Compound & System & Functional & Remark & Frequency of the b-polarised soft phonon [cm-1] & Soft-mode fraction of the ionic dielectric constant along c \\
\hline
anatase TiO2 with 2 Y for Ti and 1 O vacancy in 12 formula units & lowest arrangement found, stress-free, space group P1, the ideal anatase cell's axes a ≤ b & r²SCAN+rVV10 & this method missed its lab check; the cell is polar, so this may be a frozen ferroelectric's response & 99 & 0.24 \\